First-principles data

## K3Tl5Br8 [R-3m]
r2SCAN+rVV10 results
mean Bader charge (K): 0.84 e
mean Bader charge (Tl): 0.67 e
mean Bader charge (Br): -0.73 e